Calculated properties

Q: What does r²SCAN+rVV10 give for hexagonal AcBr3 (actinium bromide) (P6_3/m, hexagonal) (for T = 600 K)?
A: The upper cut-off frequency enclosing 50% of the integrated spectral thermal conductivity κ(ω) is 32 cm^-1 and the upper cut-off frequency enclosing 90% of the integrated spectral thermal conductivity κ(ω) is 100 cm^-1.